orthorhombic ordered Zr$_{0.25}$Ti$_{0.75}$Si$_2$ (space group Amm2), +1.6% [010] uniaxial strain, lateral dimensions fixed
functional: DFT (r2SCAN)
density of states N(E) averaged over approximately E$_F$ ± 0.4 eV: 0.277 states/eV per atom
strain energy per atom: 2.986 meV atom⁻¹
uniaxial stress σ (positive in tension): 4.239 GPa

trigonal ordered Ga$_{0.125}$Al$_{0.875}$N (space group P3m1)
functional: GLLB-SC
calculated electronic band gap: 5.30 eV

NbZr2Mo3N6 (space group P3m1)
functional: DFT (r2SCAN)
density of states N(E) averaged over approximately E$_F$ ± 0.4 eV: 0.479 states/eV per atom
spin polarization around the Fermi energy: -4.59 %

cubic CeMg intermetallic (space group Pm$\bar{3}$m)
functional: MS2
remark: doubtful
density of states N(E) averaged over approximately E$_F$ ± 0.2 eV: 1.554 states/eV per atom

SnSi4Ge5 (space group R3m), -2.25% biaxial strain in the (0001) plane
functional: GFN1-xTB (tight binding)
volume: 23.3 Å³ per atom

trigonal Ag$_2$InSn intermetallic (space group P3m1), under biaxial strain of -1.6% in the (0001) plane
functional: PET-MAD-S 1.6 (machine-learned potential)
strain energy per atom: 2.867 meV atom⁻¹
direction-averaged in-plane stress σ$_{ip}$ (positive for tension): -1.373 GPa

tetragonal Ca$_2$SnGeF$_8$ (space group P4mm)
functional: DFT (LDA)
volume: 13.1 Å³ per atom

monoclinic yttrium gallium aluminum nitride (YGaAl$_2$N$_4$) (space group Cm)
functional: DFT-PBEsol
volume: 12.4 Å³ per atom